Q: What does HSE06 give for a Ga dangling bond with N_3 back-bonding and an added Cl, near the SiO2/Al0.25Ga0.75N interface on the polar faces (0.6 Å from interface 1 on the Al0.25Ga0.75N side, metal-face Al0.25Ga0.75N(0001) in contact with SiO2) (remark: one site in one model; the site was built around H, so may be tight; a lower structure may be missing; the passivant also bonds to other atoms; a nearby site is lower; a lower state of another sort isn't counted; not checked against measurements)?
A: The energy gain on capture of a free Cl atom (positive if bound) without change of the charge state -1 is 3.17 eV.

Task: estimate the HISS result for a near-interface V_O–Cl defect in the a-SiO2/β-Ga2O3(-201) stack (β-Ga2O3, 1.0 Å from interface 1) (remark: one site in one model; not checked against measurements).
Answer: energy gain on capture of a free Cl atom (positive if bound) without change of the charge state +1 4.39 eV, binding energy (positive if bound) relative to a free Cl atom (Fermi level at the VBM of β-Ga2O3) -0.30 eV, binding energy (positive if bound) relative to a free Cl atom (Fermi level at mid-gap of β-Ga2O3) 2.38 eV and binding energy (positive if bound) relative to a free Cl atom (Fermi level at the CBM of β-Ga2O3) 3.25 eV